Task: estimate the PBE result for rhombohedral Sb (R-3m).
Answer: density of states within about 0.2 eV of the Fermi level 0.063 states/eV per atom

Task: estimate the PW91 result for cubic PtGe (P2₁3).
Answer: density of states within about 0.2 eV of the Fermi level 0.297 states/eV per atom

Q: What does PBEsol give for NdS (Fm-3m) (-2.4% uniaxial strain along [001])?
A: The density of states within about 0.2 eV of the Fermi level is 1.051 states/eV per atom, the mean Fermi velocity is 2.109 10⁵ m/s, the spin polarisation near the Fermi level is 78.70 % and the largest spin moment on one atom is 3.782 μB.

Task: estimate the PBEsol result for orthorhombic InGa₂TiSb₄ (Pmm2) (remark: doubtful).
Answer: density of states within about 0.2 eV of the Fermi level 0.551 states/eV per atom

Task: estimate the PBE+D3(BJ) result for rhombohedral PtTe (R3̄m) (+2% biaxial strain in the (0001) plane).
Answer: density of states within about 0.2 eV of the Fermi level 0.496 states/eV per atom, mean Fermi velocity 7.883 10⁵ m/s, energy relative to the unstrained cell 8.354 meV/atom and mean in-plane stress, positive in tension 3.112 GPa

Task: estimate the PBE result for hexagonal SbTaBi₂I₂ (P6̄m2).
Answer: density of states within about 0.2 eV of the Fermi level 0.667 states/eV per atom

Q: What does MS2 give for In3Ga (Fm-3m) (remark: doubtful: the k-mesh, or the interpolation on it, may be too coarse)?
A: The density of states within about 0.2 eV of the Fermi level is 0.466 states/eV per atom and the mean Fermi velocity is 9.473 10⁵ m/s.

Q: What does r2SCAN give for trigonal PtCuAl₃ (P3m1) (-1% biaxial strain in the (0001) plane)?
A: The density of states within about 0.2 eV of the Fermi level is 0.190 states/eV per atom, the energy relative to the unstrained cell is 2.839 meV/atom and the mean in-plane stress, positive in tension is -2.891 GPa.

Q: What does PBE give for MoCo3GeSi3 (R3)?
A: The density of states within about 0.2 eV of the Fermi level is 0.770 states/eV per atom.

Task: estimate the PW91 result for hexagonal RuIrGe (P6₃/mmc).
Answer: density of states within about 0.2 eV of the Fermi level 0.705 states/eV per atom

Task: estimate the PBE result for TlBiS2 (R-3m) (on the lattice of TlInS2).
Answer: density of states within about 0.2 eV of the Fermi level 0.044 states/eV per atom

Task: estimate the rev-vdW-DF2 result for monoclinic HfPtSe₂Te₂ (P2/m).
Answer: density of states within about 0.2 eV of the Fermi level 0.311 states/eV per atom

Q: What does PBEsol give for orthorhombic PbSiGe₆ (Amm2) (+1.6% uniaxial strain along [010], other dimensions held) (remark: doubtful: the k-mesh, or the interpolation on it, may be too coarse)?
A: The density of states within about 0.2 eV of the Fermi level is 0.084 states/eV per atom.

Q: What does PBEsol give for a 2D sheet of FeSe (-0.8% biaxial strain in its plane) (remark: doubtful)?
A: The density of states within about 0.2 eV of the Fermi level is 0.718 states/eV per atom, the energy relative to the unstrained cell is 1.440 meV/atom and the mean in-plane stress, positive in tension is -0.706 N/m.

Task: estimate the rev-vdW-DF2 result for trigonal HfSnSe₂Te₂ (P3m1).
Answer: density of states within about 0.2 eV of the Fermi level 0.219 states/eV per atom

Task: estimate the PBE result for a 2D sheet of CdSiSeTe₂ (-1% uniaxial strain in its plane, at right angles to a shortest lattice vector) (remark: doubtful).
Answer: density of states within about 0.2 eV of the Fermi level 0.369 states/eV per atom

Q: What does PBE give for rhombohedral CoAl (R3̄m) (on the lattice of AgAl)?
A: The density of states within about 0.2 eV of the Fermi level is 0.925 states/eV per atom, the spin polarisation near the Fermi level is -52.86 %, the largest spin moment on one atom is 1.695 μB, the Drude plasma energy (mean over directions) is 5.152 eV, the Drude plasma energy (in the basal plane) is 5.087 eV and the Drude plasma energy (along c) is 5.278 eV.

Q: What does LDA give for tetragonal Gd₂CuO₄ (I4/mmm) (remark: doubtful)?
A: The density of states within about 0.2 eV of the Fermi level is 0.120 states/eV per atom and the spin polarisation near the Fermi level is 21.32 %.

Q: What does GFN1-xTB (tight binding) give for trigonal NbWS₂Se₂ (P3m1)?
A: The density of states within about 0.2 eV of the Fermi level is 0.769 states/eV per atom.

Task: estimate the WC result for cubic LaZn (Pm3̄m).
Answer: density of states within about 0.2 eV of the Fermi level 1.011 states/eV per atom, mean Fermi velocity 4.275 10⁵ m/s, shear modulus (Hill average) 26.57 GPa, Young's modulus (Hill average) 68.43 GPa, elastic constant C11 74.20 GPa and elastic constant C12 43.57 GPa

Task: estimate the LAK result for hexagonal CuSn (P6₃/mmc) (on the lattice of AuSn).
Answer: density of states within about 0.2 eV of the Fermi level 0.425 states/eV per atom and mean Fermi velocity 10.08 10⁵ m/s

Task: estimate the LDA result for rhombohedral InPbTe (R3̄m) (at 4.5 GPa).
Answer: density of states within about 0.2 eV of the Fermi level 0.135 states/eV per atom

Task: estimate the PBE result for tetragonal CaMgHf₂P₄ (P4/mmm) (+4.5% shear strain between [110] and [001]).
Answer: density of states within about 0.2 eV of the Fermi level 0.235 states/eV per atom, energy relative to the unstrained cell 5.391 meV/atom and shear stress 2.010 GPa

Task: estimate the WC result for orthorhombic Ru₃Ir (Pmm2) (-1.5% biaxial strain in the (010) plane).
Answer: density of states within about 0.2 eV of the Fermi level 0.813 states/eV per atom and mean Fermi velocity 5.848 10⁵ m/s